Computed values

Formula & Space group & System & Method & Remark & Result & observed \\
\hline
Y$_{2}$Pd$_{2}$Cu$_{3}$ (001) & C2/m, #12 & slab thickness = 11.8 Å & PET-OMat-S (machine-learned potential) & - & surface energy 1.23 J/m2 & - \\
ordered CrW$_{0.5}$Mo$_{0.5}$N$_{2}$ & P$\bar{6}$m2, #187 & - & r2SCAN & - & volume 9.2 Å³/atom & - \\
chalcopyrite ZnGeSb$_{2}$ & I$\bar{4}$2d, #122 & V$_{Sb}^{×}$ defect, vs. pure elements, 32 atoms/cell & r2SCAN+SOC & doubtful: it includes the strain energy of another functional's geometry & formation energy 1.79 eV & - \\
wurtzite GaAs & P63mc & - & PBEsol & - & bulk modulus 69 GPa & GaAs (cubic, F-43m): bulk modulus = 75 GPa \\
triclinic Pb6SSeTe4 & P1 & point defect In_Pb (next to 2 S and 4 Te), 1 in 18 & BLYP & doubtful: it includes the strain energy of another functional's geometry & substitution energy 0.64 eV & - \\
TaMoN & P4/nmm & Cd substituting for Ta, 1 in 8 & HSE06 & - & density of states within about 0.4 eV of the Fermi level 0.190 states/eV per atom & - \\
Cs$_{2}$PtTe$_{2}$ & C2/m, #12 & - & r2SCAN & - & volume 38.8 Å³/atom & - \\
Pd$_{4}$As (001) & P$\bar{4}$2$_{1}$c, #114 & slab thickness = 11.3 Å & r2SCAN & - & mean distance to the nearest neighbour 2.434 Å; distance between the film's outermost nuclei 10.01 Å; shortest distance between two atoms 2.386 Å & - \\
TiNi6Ge & P4/mmm & - & optB88-vdW & - & density of states within about 0.4 eV of the Fermi level 0.576 states/eV per atom & - \\
MnHfSb$_{2}$ (10$\bar{1}$0) & P$\bar{3}$m1, #164 & slab thickness = 13.7 Å & PBEsol & - & surface energy 1.10 J/m2 & - \\
HfTi2Sb & P21/m & - & r2SCAN & - & density of states within about 0.4 eV of the Fermi level 0.749 states/eV per atom & - \\
Pt$_{4}$CuGa (100) & C2/m, #12 & slab thickness = 5.5 Å & r2SCAN & - & work function 5.58 eV & - \\
chalcopyrite AgAlS$_{2}$ & - & Pd$_{Al}$ defect, site fraction 1/8 & DD-RSH-CAM & - & theoretical gap between filled and empty levels 1.680 eV; net spin moment of the cell 3 μB; largest spin moment on one atom 1.224 μB & - \\
SiS2 & P21/c & - & rVV10 & - & hole mass (harmonic mean over directions) 1.470 m_e; shear modulus (Hill average) 10.60 GPa; Young's modulus (Hill average) 27.07 GPa; Poisson's ratio (Hill average) 0.277 & - \\
ZrTaV$_{2}$Ge$_{2}$ & P4mm, #99 & Ta$_{V}^{×}$ defect, 24-atom host supercell & mBEEF & - & density of states within about 0.4 eV of the Fermi level 0.444 states/eV per atom & - \\
Yb$_{2}$GdIn$_{3}$ & P$\bar{3}$m1, #164 & - & mBEEF & 4f moments left out & net magnetic moment 1.23 μB/atom & - \\